Calculated properties

Within DFT-PBEsol, Sc6AgGaC2 [No. 225] is found to have a magnetic moment of 0.17 μB/atom.

Within r2SCAN+rVV10, Ba3MgO4 [No. 129] is found to have a crystallographic density Dx of 5.77 g/cm³, an E_hull (compound itself excluded from the hull) of 18 meV/atom and an E_coh per atom of 5.35 eV/atom.